crystal & system & method & remark & result \\
\hline
O vacancy near the interface of HfO$_{2}$/SiO$_{2}$ on the (001) surface of Si & 0.9 Å into the amorphous SiO2 from interface 4, the lower (001) face of Si against SiO2, at a site bonded to 2 Si & HSE06 hybrid DFT & one site in one model; a metastable level; not converged with the cell's size; this method missed its lab check; includes rebonding & defect level for the vertical transition from charge +2 to +1, measured from the silicon valence band edge 0.70 eV; E$_{rel}$ (q: +2 → +1, after the vertical transition) 0.42 eV; ΔQ = (Σ m$_{i}$ ΔR_i²)^½ between charge states +2 and +1 3.2 amu^½ Å \\
Si4O5N2 on Si(001) & Si dangling bond (backed by three Si, a centre of the Pb family) near the interface, 0.9 Å into the Si from interface 1 & HSE06 hybrid DFT & one site in one model; this method failed its lab check & defect level for the vertical transition from charge 0 to -1, measured from the silicon valence band edge 1.32 eV; E$_{rel}$ (q: 0 → -1, after the vertical transition) 0.24 eV; defect level for the vertical transition from charge -1 to 0, measured from the silicon valence band edge 0.64 eV; E$_{rel}$ (q: -1 → 0, after the vertical transition) 0.43 eV; ΔQ = (Σ m$_{i}$ ΔR_i²)^½ between charge states 0 and -1 3.7 amu^½ Å \\
vacant Si site near the SiO$_{2}$/Si(001) interface (structural model 3) & 4.8 Å into the Si from interface 2, at a site bonded to 4 Si & HSE06 hybrid DFT & one site in one model; one charge is only metastable; a nearby site is lower; a lower state of another sort isn't counted; not converged with the cell's size; this method missed its lab check & defect level for the vertical transition from charge +2 to +1, measured from the silicon valence band edge -0.07 eV; E$_{rel}$ (q: +2 → +1, after the vertical transition) 0.14 eV; ΔQ = (Σ m$_{i}$ ΔR_i²)^½ between charge states +2 and +1 2.0 amu^½ Å \\